{"formula": "thermal ALD of Ru on Ru(0001) from Ru(cymene)(tmm), then HCOOH", "case": "doses: 10 Pa for 2 s then 100 Pa for 10 s, with 5 s purges, cymene: p-cymene, tmm: trimethylenemethane", "xc": "a mean-field microkinetic model on optB88-vdW//rev-vdW-DF2 (worse than guessing on published processes)", "remark": "this model missed its lab check; the model has no sink for the precursor's carbon, so any that stays limits growth; self-limited growth", "net Ru growth per cycle (400 °C) [atoms/nm²]": 1.3}
{"formula": "thermal ALD of RuSi on Ru/Si-terminated CsCl-type RuSi(110) from Ru(Me-amd)2(CO)2, then Si2H6", "case": "doses: 10 Pa for 2 s then 100 Pa for 10 s, with 5 s purges, Me-amd: N,N'-dimethylacetamidinate", "xc": "a mean-field microkinetic model on rev-vdW-DF2 (worse than guessing on published processes)", "remark": "this model missed its lab check; growth from the precursor alone may be false; the model has no sink for the precursor's carbon, so any that stays limits growth; no growth of RuSi, with solid C favoured; that may be false, as this functional puts deposition too far uphill; the precursor alone deposits more if its residues can form a compound", "net Ru growth per cycle (400 °C) [atoms/nm²]": 0.091, "net Si growth per cycle (400 °C) [atoms/nm²]": 0.14}